{"compound": "Ac5Nb2O12", "space_group": "C2/m", "method": "DFT-r2SCAN", "distance to the next valence band of its spin [eV]": 2.23}
{"compound": "monoclinic ordered Rb0.5Na0.5RuO4", "space_group": "P2/c", "method": "DFT-r2SCAN", "largest spin moment within a sphere [μB]": 0.37}
{"compound": "tetragonal Cs2CaTa2O7", "space_group": "I4/mmm", "method": "DFT-r2SCAN", "theoretical band gap [eV]": 2.57}
{"compound": "Nd3FeGaSe7", "space_group": "P63", "method": "DFT-r2SCAN", "energy of formation [eV per atom]": -1.59}
{"compound": "tetragonal Y2CuAu4Ga3", "space_group": "P-4m2", "method": "DFT-r2SCAN", "volume [Å³ per atom]": 19.3}
{"compound": "tetragonal ErIr2Si2", "space_group": "I4/mmm", "method": "DFT-r2SCAN", "shear modulus [GPa]": 114, "Young's modulus [GPa]": 287, "Poisson ratio": 0.25, "density [g/cm³]": 12.5, "hydrostatic bulk modulus [GPa]": 194, "universal anisotropy index": 0.16}
{"compound": "tetragonal CaAuGa3", "space_group": "I4mm", "method": "DFT-r2SCAN", "wavelength (dip in reflectance) [nm]": 440, "reflectance (dip in reflectance) [%]": 55}
{"compound": "tetragonal Y2MnNi3As4", "space_group": "P-4m2", "method": "DFT-r2SCAN", "electrons per atom (filled shells, Y 4d)": 2.2, "electrons per atom (filled shells, Mn 3d)": 5.6, "band centre from the Fermi level (filled shells, Mn 3d) [eV]": -2.99, "electrons per atom (filled shells, Ni 3d)": 8.9, "band centre from the Fermi level (filled shells, Ni 3d) [eV]": -2.29, "electrons per atom (filled shells, As 4s)": 1.6}
{"compound": "C8H6F3N5O2", "space_group": "P-1", "method": "r²SCAN+rVV10", "mean electron mass [electron masses]": 6.30}
{"compound": "cubic CoFeRh4S8", "space_group": "F-43m", "method": "DFT-r2SCAN", "elastic constant (C11) [GPa]": 170, "elastic constant (C12) [GPa]": 73.4, "elastic constant (C44) [GPa]": 48.1}
{"compound": "rhombohedral BaNi2V2O8", "space_group": "R-3", "method": "r²SCAN+U", "gap slope with pressure [meV/GPa]": -2.7, "theoretical gap slope with log volume [eV]": 0.18, "theoretical least direct gap slope with log volume [eV]": 0.17, "log moment slope with log volume": 0.04, "hydrostatic bulk modulus [GPa]": 64.8}
{"compound": "orthorhombic VMnB3", "space_group": "Cmcm", "method": "DFT-r2SCAN", "mean Bader charge (V) [e]": 1.32, "mean Bader charge (Mn) [e]": 0.70, "mean Bader charge (B) [e]": -0.67}
{"compound": "hexagonal K2NaP", "space_group": "P63/mmc", "method": "r²SCAN+rVV10", "distance to the next valence band [eV]": 0.00}
{"compound": "Cs2TaBr2Cl4", "space_group": "I4/mmm", "method": "r²SCAN+rVV10", "site moments (Ta) [μB]": 0.55}
{"compound": "orthorhombic CsK2RhCl6", "space_group": "Pmmn", "method": "r²SCAN+rVV10", "volume [Å³ per atom]": 33.0}
{"compound": "Sr2Pt4As3", "space_group": "I-4m2", "method": "DFT-r2SCAN", "states at the Fermi level [per eV per atom]": 0.54}
{"compound": "monoclinic ordered Cs0.4Li0.6I", "space_group": "C2/m", "method": "r²SCAN+rVV10", "theoretical least direct gap slope with log volume [eV]": -1.89, "hydrostatic bulk modulus [GPa]": 14.1}
{"compound": "triclinic Ba2In2Sb2P", "space_group": "P-1", "system": "Sb-121 Mossbauer data", "method": "r²SCAN+rVV10", "isomer shift against InSb (Sb) [mm/s]": -0.96, "quadrupole coupling (Sb) [mm/s]": 14.16, "field gradient Vzz (Sb) [×10²¹ V/m²]": -32.3, "field gradient's asymmetry (Sb)": 0.65}
{"compound": "monoclinic ThSn2F8", "space_group": "C2/m", "method": "r²SCAN+rVV10", "hole density of states mass [m_e]": 6.8, "effective density of valence states at 300 K [per cm³]": 4.4e+20, "distance to the next valence band [eV]": 0.01}
{"compound": "orthorhombic Rh5Al2Si", "space_group": "Pbam", "method": "DFT-r2SCAN", "permittivity at 633 nm (ε1)": 2.4, "permittivity at 633 nm (ε2)": 28}
{"compound": "monoclinic Rb2PrDyTe4", "space_group": "P2/m", "method": "r²SCAN+rVV10", "electron mass (along b) [m_e]": 0.42, "electron mass (at 2° from a) [m_e]": 0.48, "electron mass (at 2° from the normal to the ab plane) [m_e]": 0.78}
{"compound": "triclinic Zr2CoNi", "space_group": "P-1", "method": "DFT-r2SCAN", "colour CIELAB (L*)": 80, "colour CIELAB (a*)": 0.00, "colour CIELAB (b*)": 3, "colour CIELAB (C*)": 3}
{"compound": "monoclinic Ti3CuIn", "space_group": "C2/m", "method": "DFT-r2SCAN", "electrons per atom (filled shells, In 5p)": 2.8, "band centre from the Fermi level (filled shells, In 5p) [eV]": -2.67}
{"compound": "orthorhombic K2CuP2O7", "space_group": "Pnma", "method": "DFT-HSE06", "sizes of the largest moments within atomic spheres (Cu) [μB]": 0.77}
{"compound": "monoclinic Tl2CdUS4", "space_group": "P2/m", "method": "r²SCAN+rVV10", "mean Bader basin volume (Tl) [Å³]": 28.9, "mean Bader basin volume (Cd) [Å³]": 17.1, "mean Bader basin volume (U) [Å³]": 19.5, "mean Bader basin volume (S) [Å³]": 26.9}
{"compound": "tetragonal Y5AuAl4", "space_group": "P4/mmm", "method": "DFT-r2SCAN", "interband ε2 (0.5 eV)": 36, "interband ε2 (0.75 eV)": 35, "interband ε2 (1 eV)": 27, "interband ε2 (1.25 eV)": 27, "interband ε2 (1.5 eV)": 33, "interband ε2 (2 eV)": 27}
{"compound": "monoclinic NaCl2F8", "space_group": "C2/c", "method": "DFT-r2SCAN", "field gradient Vzz (Na) [×10²¹ V/m²]": 0.36, "field gradient's asymmetry (Na)": 0.04, "quadrupole coupling size (Na) [MHz]": 0.901, "highest NQR line (Na) [MHz]": 0.451, "field gradient Vzz (Cl) [×10²¹ V/m²]": -57.2, "field gradient's asymmetry (Cl)": 0.04}
{"compound": "orthorhombic SrCaMnTiO6", "space_group": "Pma2", "method": "r²SCAN+U", "nearest neighbours (Mn–O) [Å]": 1.87, "nearest neighbours (Ti–O) [Å]": 1.92, "nearest neighbours (Ca–O) [Å]": 2.39, "nearest neighbours (Sr–O) [Å]": 2.48}
{"compound": "K2MnVF6", "space_group": "Fm-3m", "method": "r²SCAN+U", "mean Bader charge (K) [e]": 0.90, "mean Bader charge (Mn) [e]": 1.64, "mean Bader charge (V) [e]": 1.61, "mean Bader charge (F) [e]": -0.84}
{"compound": "NiPd8Al2", "space_group": "Immm", "method": "DFT-r2SCAN", "nearest neighbours (Pd–Al) [Å]": 2.56, "nearest neighbours (Ni–Pd) [Å]": 2.61}
{"compound": "orthorhombic Rh6AuGa5", "space_group": "Cmmm", "method": "DFT-r2SCAN", "plasma frequency [eV]": 4.05, "rms Fermi velocity [×10⁵ m/s]": 6.18, "resistivity times mean free path [×10⁻¹⁶ Ω m²]": 21.7, "lowest plasma frequency [eV]": 3.88, "highest plasma frequency [eV]": 4.21, "resistivity times mean free path along best axis [×10⁻¹⁶ Ω m²]": 20.7}
{"compound": "tetragonal La2Ni3CuAs4", "space_group": "P-4m2", "method": "DFT-r2SCAN", "energy of formation [eV per atom]": -0.90}